compound; case; method; remark; activation energy from the adsorbed state [eV]; overall E_a (max. rise from any state to a later state) [eV]
α-cristobalite SiO2(101) with 4.9 NH2 per nm²; "etch step (*O)2SiF2 + HCl(g) → (*O)SiClF2 + *OH (HCl breaking the Si-O back bond; once the site has reacted with 1 HF), 1.63 nm² surface cell"; HSE06-D3(BJ)//r²SCAN+rVV10 with a CCSD(T) cluster correction; "r2SCAN+rVV10 missed its lab check on barriers; a proton is already shared or passed in the adsorbed state; the surface is metastable, as it has a lower form"; 1.71; 1.71